Computed values

compound  symmetry  functional  result
ZrRu6P4  P-6m2, no. 187  PET-OMAD-S (machine-learned potential)  elastic constant C44 77.57 GPa; Hill-averaged Poisson ratio 0.326; longitudinal sound speed in the polycrystalline material 6.420 km s⁻¹; S-wave velocity of the polycrystalline material 3.260 km s⁻¹; ΘD (elastic) 457.5 K
BaCoCu2O4  P4/mmm, no. 123  CHGNet 0.3.0 (machine-learned potential)  elastic constant C44 13.81 GPa; Hill-averaged Poisson ratio 0.330; longitudinal sound speed in the polycrystalline material 4.240 km s⁻¹; S-wave velocity of the polycrystalline material 2.136 km s⁻¹; ΘD (elastic) 287.7 K
PbCd5Te5S  R3, no. 146  PET-OMAD-S (machine-learned potential)  elastic constant C44 10.05 GPa; frequency of the highest optical mode at Γ in the computed cell 260.0 cm^-1; ΔE_mix vs. R3 PbCd5S6 and R3 PbCd5Te6 16.14 meV per atom; Hill-averaged Poisson ratio 0.389; longitudinal sound speed in the polycrystalline material 2.841 km s⁻¹; S-wave velocity of the polycrystalline material 1.213 km s⁻¹
YAu3Ge  P4mm, no. 99  PET-MAD-S 1.6 (machine-learned potential)  elastic constant C44 28.61 GPa; Hill-averaged Poisson ratio 0.383; longitudinal sound speed in the polycrystalline material 3.421 km s⁻¹; S-wave velocity of the polycrystalline material 1.491 km s⁻¹; ΘD (elastic) 184.1 K
Cd6MgS7  R3m, no. 160  PET-MAD-S 1.6 (machine-learned potential)  elastic constant C44 13.06 GPa; Hill-averaged Poisson ratio 0.384; longitudinal sound speed in the polycrystalline material 4.276 km s⁻¹; S-wave velocity of the polycrystalline material 1.859 km s⁻¹; ΘD (elastic) 213.8 K
Hg6SSeTe4  P3m1, no. 156  PBEsol  elastic constant C44 11.48 GPa; Hill-averaged Poisson ratio 0.364; longitudinal sound speed in the polycrystalline material 2.801 km s⁻¹; S-wave velocity of the polycrystalline material 1.295 km s⁻¹; ΘD (elastic) 136.9 K
Rb3K2AgBi2  R-3m, no. 166  revPBE0  elastic constant C44 3.04 GPa; frequency of the highest optical mode at Γ in the computed cell 150.1 cm^-1; Hill-averaged Poisson ratio 0.293; longitudinal sound speed in the polycrystalline material 2.212 km s⁻¹; S-wave velocity of the polycrystalline material 1.197 km s⁻¹; ΘD (elastic) 112.8 K
HfTi3Ge2C6  P3m1  PET-MAD-S 1.6+D3(BJ) (machine-learned potential)  elastic constant C44 49.08 GPa; Hill-averaged Poisson ratio 0.303; longitudinal sound speed in the polycrystalline material 6.607 km s⁻¹; S-wave velocity of the polycrystalline material 3.511 km s⁻¹; ΘD (elastic) 496.0 K
ordered Ba0.5Sr0.5As  P-6m2, no. 187  PBEsol  elastic constant C44 25.29 GPa; Hill-averaged Poisson ratio 0.267; longitudinal sound speed in the polycrystalline material 3.791 km s⁻¹; S-wave velocity of the polycrystalline material 2.138 km s⁻¹; ΘD (elastic) 221.7 K
AuVS2  R-3m, no. 166  SevenNet-l3i5 (machine-learned potential)  elastic constant C44 19.16 GPa; Hill-averaged Poisson ratio 0.349; longitudinal sound speed in the polycrystalline material 3.855 km s⁻¹; S-wave velocity of the polycrystalline material 1.855 km s⁻¹; ΘD (elastic) 238.7 K
Mg2ScNbO6  R3, no. 146  SevenNet-0 (machine-learned potential)  elastic constant C44 71.80 GPa; Hill-averaged Poisson ratio 0.300; longitudinal sound speed in the polycrystalline material 7.806 km s⁻¹; S-wave velocity of the polycrystalline material 4.176 km s⁻¹; ΘD (elastic) 617.3 K
CaSnWO6  P312, no. 149  MACE-MPA-0 (machine-learned potential)  elastic constant C44 38.45 GPa; Hill-averaged Poisson ratio 0.294; longitudinal sound speed in the polycrystalline material 5.333 km s⁻¹; S-wave velocity of the polycrystalline material 2.879 km s⁻¹; ΘD (elastic) 396.7 K